Simulation summary

bare Mo(110) substrate, ordered monolayer of the thiol C6H6S (R-SH → RS* + ½ H2, R = phenyl), 3.58 molecules per nm², 1 per cell | rev-vdW-DF2 (remark: this kind of calculation missed its lab check; such tilts were far too large) | off-normal tilt of the molecular chains 46 deg
clean anatase TiO2(101) surface, ordered monolayer of the amine C10H6F17N (R-NH2 → RNH2*, R = 1H,1H,2H,2H-perfluorodecyl), 2.58 molecules per nm², 1 per cell | rev-vdW-DF2 (remark: this kind of calculation missed its lab check; such tilts were far too large) | off-normal tilt of the molecular chains 49 deg
bare α-Al2O3(0001), ordered monolayer of the carboxylic acid C9H18O2 (R-COOH → RCOO* + H*, R = octyl, H* on a surface anion), 2.56 molecules per nm², 1 per cell | rev-vdW-DF2 (remark: this kind of calculation missed its lab check; such tilts were far too large) | off-normal tilt of the molecular chains 63 deg
bare Cu(111) substrate, ordered monolayer of the phosphonic acid C12H27O3P (R-PO(OH)2 → RPO3H* + ½ H2, R = dodecyl), 4.55 molecules per nm², 1 per cell | rev-vdW-DF2 (remark: this kind of calculation missed its lab check; such tilts were far too large) | off-normal tilt of the molecular chains 40 deg
bare Co(0001) substrate, ordered monolayer of the alcohol C8H18O (R-OH → RO* + ½ H2, R = octyl), 4.76 molecules per nm², 1 per cell | rev-vdW-DF2 (remark: this kind of calculation missed its lab check; such tilts were far too large) | off-normal tilt of the molecular chains 36 deg
bare (-111)-oriented monoclinic ZrO2 surface, ordered monolayer of the carboxylic acid C7H6O2 (R-COOH → RCOO* + H*, R = phenyl, H* on a surface anion), 2.25 molecules per nm², 1 per cell | rev-vdW-DF2 (remark: this kind of calculation missed its lab check; such tilts were far too large) | off-normal tilt of the molecular chains 62 deg
α-cristobalite SiO2(101) surface with 4.9 single silanol groups per nm², ordered monolayer of the silanetriol C11H27NO3Si (O-H* + R-Si(OH)3 → O-Si(OH)2R* + H2O, R = 11-aminoundecyl), 2.45 molecules per nm², 1 per cell | rev-vdW-DF2 (remark: this kind of calculation missed its lab check; such tilts were far too large; the silanes aren't cross-linked) | off-normal tilt of the molecular chains 62 deg
bare Cu2O(111) surface, ordered monolayer of the phosphonic acid C6H7O3P (R-PO(OH)2 → RPO3H* + H*, R = phenyl, H* on a surface anion), 3.23 molecules per nm², 1 per cell | rev-vdW-DF2 (remark: this kind of calculation missed its lab check; such tilts were far too large; a non-stoichiometric surface may be more stable; includes a rearrangement of the surface) | off-normal tilt of the molecular chains 38 deg
bare (-111)-oriented monoclinic HfO2 surface, ordered monolayer of the amine C12H27N (R-NH2 → RNH2*, R = dodecyl), 2.29 molecules per nm², 1 per cell | rev-vdW-DF2 (remark: this kind of calculation missed its lab check; such tilts were far too large) | off-normal tilt of the molecular chains 67 deg
bare monoclinic WO3(001), ordered monolayer of the amine C8H19N (R-NH2 → RNH2*, R = octyl), 1.84 molecules per nm², 1 per cell | rev-vdW-DF2 (remark: this kind of calculation missed its lab check; such tilts were far too large) | off-normal tilt of the molecular chains 73 deg
bare W(110), ordered monolayer of the phosphonic acid C10H6F17O3P (R-PO(OH)2 → RPO3* + H2, R = 1H,1H,2H,2H-perfluorodecyl), 2.36 molecules per nm², 1 per cell | rev-vdW-DF2 (remark: this kind of calculation missed its lab check; such tilts were far too large) | off-normal tilt of the molecular chains 57 deg
β-Si3N4(0001) with 6.0 OH and 6.0 NH per nm², ordered monolayer of the aminosilane C16H21NSi (O-H* + R-SiMe2(NMe2) → O-SiMe2R* + HNMe2, R = biphenyl-4-yl), 2 molecules per nm², 1 per cell | rev-vdW-DF2 (remark: this kind of calculation missed its lab check; such tilts were far too large) | off-normal tilt of the molecular chains 56 deg
bare Ru(0001), ordered monolayer of the carboxylic acid C13H10O2 (R-COOH → RCOO* + ½ H2, R = biphenyl-4-yl), 3.17 molecules per nm², 1 per cell | rev-vdW-DF2 (remark: this kind of calculation missed its lab check; such tilts were far too large) | off-normal tilt of the molecular chains 41 deg
bare AlN(10-10) surface, ordered monolayer of the thiol C8H18S (R-SH → RS* + H*, R = octyl, H* on a surface anion), 3.24 molecules per nm², 1 per cell | rev-vdW-DF2 (remark: this kind of calculation missed its lab check; such tilts were far too large) | off-normal tilt of the molecular chains 52 deg